orthorhombic CaPtPb$_{2}$O$_{6}$ [#65], +1.5% [100] uniaxial strain / DFT-r2SCAN / energy relative to the unstrained cell 1.767 meV/atom / uniaxial stress, positive in tension 2.608 GPa
tiemannite (mercury selenide), ε = -1.5% along [111], all other strain components zero / MACE-MPA-0 (machine-learned potential) / energy relative to the unstrained cell 1.467 meV/atom / uniaxial stress, positive in tension -1.002 GPa
tetragonal CZTS [#82], +3.6% (001) biaxial strain / DFT (LDA) / energy relative to the unstrained cell 12.78 meV/atom / mean in-plane stress, positive in tension 3.028 GPa
cubic beryllium telluride [#216], -1.2% (110) biaxial strain / PET-OMAD-S (machine-learned potential) / energy relative to the unstrained cell 2.571 meV/atom / mean in-plane stress, positive in tension -1.588 GPa
2H delafossite YCuO$_{2}$, +1.6% biaxial strain in (10-10), no Poisson relaxation / PET-OMat-S (machine-learned potential) / energy relative to the unstrained cell 7.700 meV/atom / mean in-plane stress, positive in tension 4.710 GPa
tetragonal ordered Sr$_{0.5}$Ca$_{0.5}$S [#123], +1.5% (001) biaxial strain / PET-MAD-S 1.6 (machine-learned potential) / energy relative to the unstrained cell 4.677 meV/atom / mean in-plane stress, positive in tension 1.887 GPa
aluminum nitride, -1.6% (11-20) biaxial strain / vdW-DF2 / energy relative to the unstrained cell 7.053 meV/atom / mean in-plane stress, positive in tension -6.384 GPa
monoclinic CuAlGaS$_{3}$Br [#8], [001]–[010] shear strain: +4.5% / PET-MAD-S 1.6 (machine-learned potential) / energy relative to the unstrained cell 3.548 meV/atom / shear stress 1.182 GPa
trigonal TiSi$_{3}$C$_{4}$ [#156], ε = +2.4% along [0001], all other strain components zero / MS-B86bl / energy relative to the unstrained cell 8.636 meV/atom / uniaxial stress, positive in tension 10.32 GPa
chalcopyrite zinc tin nitride [#122], +2% [001] uniaxial strain / DFT-PBEsol / energy relative to the unstrained cell 1.843 meV/atom / uniaxial stress, positive in tension 2.329 GPa
wurtzite CdS [P63mc], -1.5% uniaxial strain along [1-100] / DFT-PBEsol / energy relative to the unstrained cell 0.931 meV/atom / uniaxial stress, positive in tension -0.728 GPa
In3Al2P3As2 [Imm2], +2% biaxial strain in the (001) plane / DFT-r2SCAN / energy relative to the unstrained cell 6.042 meV/atom / mean in-plane stress, positive in tension 1.936 GPa
hexagonal NaBC [#194], +1.5% (0001) biaxial strain / r2SCAN+D3(BJ)-ATM / energy relative to the unstrained cell 7.441 meV/atom / mean in-plane stress, positive in tension 8.223 GPa
monoclinic Rb$_{2}$ZrCl$_{2}$Br$_{4}$ [#12], -1% [010] uniaxial strain / DFT-PBEsol / energy relative to the unstrained cell 0.245 meV/atom / uniaxial stress, positive in tension -0.255 GPa
In2PAs [R3m], +3% biaxial strain in the (0001) plane / DFT-r2SCAN / energy relative to the unstrained cell 18.98 meV/atom / mean in-plane stress, positive in tension 3.567 GPa
B20 PtAl, +0.8% (111) biaxial strain / EAM (force field) / energy relative to the unstrained cell 0.604 meV/atom / mean in-plane stress, positive in tension 0.811 GPa
tetragonal NbAu$_{4}$ [#87], -2.4% [001] uniaxial strain / PET-OMat-S (machine-learned potential) / energy relative to the unstrained cell 1.383 meV/atom / uniaxial stress, positive in tension -0.840 GPa
rhombohedral BaB$_{2}$GeO$_{6}$ [#148], +0.75% [0001] uniaxial strain / r2SCAN+D3(BJ) / energy relative to the unstrained cell 0.165 meV/atom / uniaxial stress, positive in tension 0.584 GPa
Al2BP3 [Imm2], +1.5% biaxial strain in the (001) plane / DFT-r2SCAN / energy relative to the unstrained cell 4.371 meV/atom / mean in-plane stress, positive in tension 2.687 GPa
Sr3Sc2O6 [I4/mmm], +2.4% biaxial strain in the (001) plane, other dimensions held / DFT-PBEsol (remark: doubtful: two programs disagree under PBEsol) / energy relative to the unstrained cell 14.01 meV/atom
trigonal Al$_{6}$N$_{5}$P [#157], +2.4% (0001) biaxial strain / DFT-PBEsol / energy relative to the unstrained cell 14.85 meV/atom / mean in-plane stress, positive in tension 8.245 GPa
trigonal B$_{3}$As$_{2}$Sb [#156], -0.75% (10-10) biaxial strain / DFT-r2SCAN / energy relative to the unstrained cell 1.773 meV/atom / mean in-plane stress, positive in tension -2.470 GPa
monoclinic WMo$_{2}$S$_{4}$Te$_{2}$ [#8], +1% [010] uniaxial strain / rVV10 / energy relative to the unstrained cell 0.975 meV/atom / uniaxial stress, positive in tension 1.470 GPa
tetragonal FeNi$_{3}$Al$_{4}$ [#123], +2.4% (100) biaxial strain / PET-OMAD-S (machine-learned potential) / energy relative to the unstrained cell 6.560 meV/atom / mean in-plane stress, positive in tension 3.784 GPa
monoclinic PbBrI [#11], -1% (100) biaxial strain / rVV10 / energy relative to the unstrained cell 0.654 meV/atom / mean in-plane stress, positive in tension -0.264 GPa
HP3-silicon disulfide, [110]–[001] shear strain: +3.38% / optB86b-vdW / energy relative to the unstrained cell 3.033 meV/atom / shear stress 1.329 GPa
InK2RbCl4 [P2/m], (001) biaxial strain, ε = +1.5% / PET-OMat-S (machine-learned potential) / energy relative to the unstrained cell 1.121 meV/atom / mean in-plane stress, positive in tension 0.345 GPa
trigonal In$_{5}$AlAs$_{2}$Sb$_{4}$ [#156], +1% (0001) biaxial strain / DFT-PBEsol / energy relative to the unstrained cell 1.822 meV/atom / mean in-plane stress, positive in tension 0.917 GPa
Ga2Al3O8 [C2/m], +2% biaxial strain in the (010) plane, other dimensions held / SevenNet-0 (machine-learned potential) / energy relative to the unstrained cell 8.999 meV/atom / mean in-plane stress, positive in tension 6.791 GPa
trigonal Rh$_{2}$In$_{2}$Sn [#164], -3% (0001) biaxial strain / DFT-HSE06 (remark: doubtful) / energy relative to the unstrained cell 27.05 meV/atom
orthorhombic vanadium monosulfide [#62], [001]–[100] shear strain: +0.75% / PET-OMAD-S (machine-learned potential) / energy relative to the unstrained cell 0.351 meV/atom / shear stress 1.146 GPa
R-niobium(V) oxide, -3% [001] uniaxial strain / r2SCAN+D3(BJ)-ATM / energy relative to the unstrained cell 10.24 meV/atom / uniaxial stress, positive in tension -8.453 GPa